Simulation summary

Al1 H1 Rb1 Sb1 (#160), neutral antimony vacancy defect (Vac_Sb), relative to the pure elements, supercell of 32 atoms by PET-OMat-S (machine-learned potential) => formation energy 2.98 eV
As1 P5 S2 Sc8 (#71) by r2SCAN meta-GGA => average distance from P to its 6 nearest neighbors 2.650 angstrom
Cu4 Mg1 Y1 (#216), nickel-on-copper substitution (Ni_Cu), 1 of 16 replaced by HSE06 hybrid DFT => density of states within about 0.4 eV of the Fermi energy 0.393 states/eV per atom
Sc4TiN4 (I4/m), (100) surface, 3.5 Å film by DFT (PBEsol) => work function φ 2.67 eV